Formula  Symmetry  Case  Theory  Result
ZnGeTeO6  P312  -  G0W0 with the Bethe-Salpeter equation (from r²SCAN)  energy of the lowest direct exciton by G0W0 and the Bethe-Salpeter equation 4.46 eV; calculated binding energy of the exciton that the optical gap counts 0.27 eV
1T'-MoTe2  -  -  r²SCAN+D4  net moment 0.0 μB/atom
μ-phase Ta6Ni7  -  -  r2SCAN  bulk modulus 229 GPa
orthorhombic Bi2Se3  -  Cu-for-Bi substitution (Cu_Bi)  the study of a defect (r²SCAN+rVV10, against HSE06's band edges, with one trapped carrier's self-interaction removed)  defect's formation energy in mid-gap, under the growth that favours it 0.79 eV; defect's formation energy in mid-gap on its cheapest site, under the growth that favours it 0.79 eV